Calculated properties

r2SCAN+rVV10 predicts that double-layer SnI2 (remark: this method failed a lab check: normal stiffness) has a normal stiffness of 29.7 GPa/nm.